DFT results

PBEsol gives ZrRuN2 in R-3m (-3% uniaxial strain along [11-20]) an E(ε) − E(0) of 14.48 meV/atom and a σ (uniaxial, tension positive) of -14.72 GPa.
LAK gives cubic double perovskite MgSr₂TeO₆ in Fm3̄m (remark: doubtful) a directionally averaged hole effective mass (harmonic mean) of 1.149 m₀.